bare AlN(10-10) surface, surface N atom (bonded to 3 Al, and to Ti of the adsorbate; level with the adsorbate-free surface's top heavy atom) beside the adsorbed product of the step Ti(NMe2)4 → Ti(NMe2)3* + NMe2*, θ = 1.08 nm⁻²; r²SCAN ΔSCF on r²SCAN+rVV10 geometries (remark: its lab check passed, but had no case like this; the product may have lower forms); core-level N 1s binding energy (from the vacuum level of the adsorbate-free surface, calibrated to one measured line): 400.87 eV; core-level N 1s binding-energy shift (relative to the substrate's own line): -0.24 eV; initial-state part of the N 1s shift (relative to the substrate's own line): 0.05 eV; final-state (screening) part of the N 1s shift (relative to the substrate's own line): -0.29 eV
wurtzite GaN in P63mc, Hg on Ga's site, charge 0, spin 1/2, about Cs symmetry, nucleus: Ga with 4 N at 1.94 to 1.95 Å, 3.51 Å from the atom with the most spin; r²SCAN on HSE06 geometries; quadrupole coupling eQVzz/h of ⁶⁹Ga: 1.69 MHz; net spin on the atom (in its Voronoi cell): -0.002 electrons
Cl-adsorbed Ir(100) (θ = 10.2 Cl/nm², initially adsorbate-free surface), 1.18 nm² supercell; rev-vdW-DF2//r²SCAN+rVV10 (remark: r2SCAN+rVV10 missed its lab check on level shifts); work function: 5.77 eV; change in work function from the unmodified surface: -0.03 eV
gaseous Mg(NHMe)(NEtMe), name: (ethylmethylamido)(methylamido)magnesium; binary-encounter-Bethe (BEB) theory on Hartree-Fock orbitals with an ωB97M-V threshold (remark: not checked against measurements); total electron-impact ionization cross section at 50 eV: 17.9 Å²; total electron-impact ionization cross section at 70 eV: 18.8 Å²; total electron-impact ionization cross section at 100 eV: 18.2 Å²; total electron-impact ionization cross section at 200 eV: 14.3 Å²; total electron-impact ionization cross section at 500 eV: 8.31 Å²; total electron-impact ionization cross section at 1000 eV: 5.02 Å²
monoclinic HfO2 in P21/c, Al on Hf's site next to interstitial Cu, charge +2; r²SCAN; Bader charge of O (one atom 1.4 Å from the defect's centre): -1.25 e; Bader charge of O (one atom 1.6 Å from the defect's centre): -1.19 e; Bader charge of O (one atom 1.9 Å from the defect's centre): -1.42 e; Bader charge of O (one atom 2.6 Å from the defect's centre): -1.39 e; Bader charge of O (one atom 2.8 Å from the defect's centre, the 3rd highest in value of 3 sorts there): -1.44 e; Bader charge of O (one atom 2.8 Å from the defect's centre, the 2nd highest in value of 3 sorts there): -1.30 e
amorphous In-Ga-Zn oxide (In:Ga:Zn = 2:1:3), O atom (bonded to 1 In and 3 Zn; to 1 In and 2 Zn without the defect; 2.99 Å from the defect) at an O vacancy holding two H (charge +2; as one H on metal and a hydroxyl; the missing O was bonded to 1 Ga and 3 Zn; nearest metals Zn at 1.9 Å, Zn at 2.0 Å, Zn at 2.3 Å, Ga at 3.1 Å and Zn at 3.4 Å); HSE06 on r²SCAN geometries (remark: such values missed their lab check; a learned potential made the glass); quadrupole coupling C_Q of ¹⁷O: 3.82 MHz
free-standing HfO2 slab (parent phase: polar orthorhombic Pca21, orientation: (100), cation layers: 6), polar axis [001], bare (1×2) slab, 2 Nd on Hf sites and 1 oxygen vacancy per 51 Å², dopants in the 2nd cation layer; PBEsol on r²SCAN+rVV10 geometries (remark: the same calculation in r2SCAN+rVV10 missed its lab check; the doped film is only metastable; the doped film is only metastable with the dopants in the middle; includes a rearrangement of a face with the dopants in the middle); segregation energy from the film's middle (negative if favorable): -0.231 eV per Nd
amorphous SiO2 with 4.1 OH/nm², band of the antisymmetric deformation of CH3 bonded to C (mixed with the scissor of CH2 bonded to C and N; 3 modes per cell) at the reacting site after the step (O)2Hf(NEtMe)2* + H2O → (O)2Hf(NEtMe)(OH)* + HNEtMe (earlier: Hf(NEtMe)4 binds at O-H and loses NEtMe as HNEtMe, then the grafted group loses NEtMe as HNEtMe to another O-H), 1.5 nm² surface cell; r²SCAN+rVV10 (remark: one small patch, and a learned potential made the glass; the product may have lower forms); share of the named motion in the band: 54 %
Ga-Zn-O in the amorphous phase (Ga:Zn at. ratio 1:1), Ga atom (bonded to 4 O; 3.63 Å from the defect) at an O vacancy holding two H (charge 0; as two H on metals; the missing O was bonded to 2 Ga and 1 Zn; nearest metals Ga at 1.7 Å, Ga at 2.9 Å, Ga at 3.1 Å, Zn at 3.6 Å and Ga at 3.7 Å); LAK on r²SCAN geometries (remark: such values missed their lab check; a learned potential made the glass; includes a lasting rearrangement of the glass); quadrupole coupling C_Q of ⁷¹Ga: 8.6 MHz
wurtzite ZnO with Li on 4.17% of the cation sites and B on 4.17% of the cation sites, stress-free, one quasi-random Zn44Li2B2O48 cell; r²SCAN+rVV10; mean internal parameter u: 0.3791
(0001) face of hexagonal-phase La2O3 after hydroxylation, with OH at an areal density of 10.0 nm⁻², Zr atom (in C6H16N2Zr; bonded to 2 N, and to 3 O of the surface) of the adsorbed product of the step O-H* + O-Zr(NEtMe)3* → (O)2Zr(NEtMe)2* + HNEtMe (earlier: Zr(NEtMe)4 binds at O-H and loses NEtMe as HNEtMe), θ = 0.83 nm⁻²; PBEsol ΔSCF on r²SCAN+rVV10 geometries (remark: not checked against measurements; one of several forms of this termination; the surface is metastable, as it has a lower form; the product may have lower forms; a little less sure, as it converged slowly; less sure for a transition metal in a compound); core-level Zr 3d5/2 binding-energy shift (relative to Zr bonded to 4 N in gaseous Zr(NEtMe)4): -1.46 eV
an O vacancy near the interface of amorphous Y2O3 on amorphous SiO2, 5.6 Å into the amorphous SiO2 from interface 1, at a site bonded to 2 Si; HISS (remark: one site in one model; includes a wider rearrangement of the stack; an unsure charge correction; the same calculation in HSE06 missed its lab check); transition level above valence band of amorphous Y2O3 (+2/0): 2.10 eV
zinc-blende AsGa, hafnium-for-gallium substitution, charge 0, spin 1/2, about D2 symmetry, nucleus: As with 4 Ga at 2.45 to 2.46 Å, 6.2 Å from the atom with the most spin, mean of 4 alike; r²SCAN on HSE06 geometries (remark: another electronic state than HSE06's; the isotropic part lacks core polarization; in a test radical the isotropic part was over 25% off the all-electron value); isotropic ⁷⁵As hyperfine coupling a: 0.63 MHz; axial ⁷⁵As hyperfine coupling b (A∥ = a + 2b): 0.17 MHz
GaP (F-43m) with Te on 6.25% of the P sites (1.5×10²¹ cm⁻³), periodic array of neutral dopants, at the undoped r2SCAN lattice, no spin-orbit coupling; r²SCAN (remark: not checked against measurements); dopant scattering potential for electrons (rms matrix element times cell volume, between states 1.15 Å⁻¹ apart and 0.03 eV from the band edge): 93 eV Å³
MgAl2O4 (amorphous), one H2O molecule, at rest in the lowest-energy site of one cell, centered 2.18 Å from the nearest atom of the pristine glass, shortest contact H–O 1.65 Å; r²SCAN+rVV10 (remark: a learned potential made the glass; bonds of the glass change; for the intact gas, which may also react with the glass); harmonic wavenumber of the guest with the glass held still (7th highest mode): 310 cm-1; harmonic wavenumber of the guest with the glass held still (8th highest mode): 260 cm-1; harmonic wavenumber of the guest with the glass held still (9th highest mode): 240 cm-1
Si2N2O in Cmc21, B on Si's site next to P on Si's site, charge +1, spin 1/2, about C1 symmetry, nucleus: O with 2 Si at 1.61 to 1.65 Å, 2.69 Å from the atom with the most spin; PBEsol on HSE06 geometries (remark: not fully relaxed); isotropic ¹⁷O hyperfine coupling a: -8.02 MHz; axial ¹⁷O hyperfine coupling b (A∥ = a + 2b): -4.62 MHz; quadrupole coupling eQVzz/h of ¹⁷O: -4.83 MHz; net spin on the atom (in its Voronoi cell): 0.027 electrons